Calculated properties

| formula | space group | system | theory | remark | result |
|---|---|---|---|---|---|
| purple plague (AuAl2) | Fm-3m | - | DFT (r2SCAN) | not checked against measurements | squared Drude plasma energy 59.7 eV² |
| interstitial O in amorphous InGaZnO4 of low density (5.24 g/cm³) | - | at a site where it rests at charge 0 as a peroxide ion, with O bonded to Zn at 1.96 Å, Zn at 2.10 Å, In at 2.23 Å, and O bonded to Zn at 2.01 Å, In at 2.32 Å, Fermi level at the conduction band minimum, against ½O2 | HSE06 (relaxed in HSE06) | a learned potential made the glass; not checked against measurements, and a related check on crystals missed; one site in one model | E_form, charge state 0 0.85 eV; E_form, charge state -1 0.19 eV; E_form, charge state -2 -1.16 eV |
| amorphous Y2Si2O7 | - | reaction Y-O + H2O → Y-OH + H-O of one molecule with one Y-O bond, at one 2.39 Å bond picked for a low transition state, with the attacked Y bonded to 8 O, and the leaving O to 1 Si and 2 Y at angles of 92° and 112° to the bond | PBE0-D3(BJ) on r2SCAN+rVV10 geometries | a learned potential made the glass | theoretical band gap Eg at Γ of the pristine host (no molecule present) 6.63 eV |
| (100) face of β-ZrF4 | - | ligand transfer F* + SiHCl(CH3)2 → Cl* + SiHF(CH3)2, which hands Cl to a top Zr atom (originally bonded to 6 F), simulation cell with a 1.54 nm² cross-section parallel to the surface | r2SCAN+rVV10 | - | change in zero-point energy from the adsorbed state to the transition state 0.00 eV; zero-point vibrational energy correction to the TS energy, with separated reactants as the zero of energy 0.04 eV; ZPE correction to E_ads before reaction 0.04 eV; ZPE(separated products) − ZPE(separated reactants) 0.00 eV |
| CuAu-I Ga0.5Al0.5As | - | tungsten substituting for gallium, ordered phase of the alloy | hybrid DFT (HSE06) | - | no-phonon line energy for hole trapping by the defect in charge state 0 1.13 eV; lattice reorganization energy λ (h⁺ capture, initial q = 0) 0.12 eV; Eem (radiative h⁺ capture, initial charge 0) 1.01 eV; spectral width of the emission at T = 300 K (h⁺ capture, initial q = 0) 0.18 eV |
| SiC (silicon carbide) | F-43m | B substituting for C at an intrinsic stacking fault (ISF) on (111), -1 charge state, referenced to the corresponding bulk site on the energetically favored side of the polar fault | HSE06 on r2SCAN geometries (VASP) | not checked against measurements; uncertain by about 0.01 eV from the potential step across the fault | relative energy of the site in a hexagonally stacked layer 0.3 Å from the fault centre towards the anion-terminated face 0.063 eV; segregation energy in a hexagonally stacked layer 2.2 Å from the fault centre towards the cation face 0.222 eV; segregation energy E_seg (negative if favorable) in locally cubic stacking, 2.8 Å from the fault center on the anion-face side -0.039 eV |
| I⁻ production by DEA to gas-phase SnH3I with SnH3 as the neutral fragment | - | - | CCSD(T)//ωB97X-D3(BJ) | not checked against measurements | minimum energy thermochemically required for the reaction at 0 K -0.21 eV |
| BAs (boron arsenide) | F-43m | shifted (110) antiphase boundary, with a periodicity of 31 Å | TASK on r2SCAN geometries | not checked against measurements | theoretical band gap of the unfaulted crystal 1.590 eV |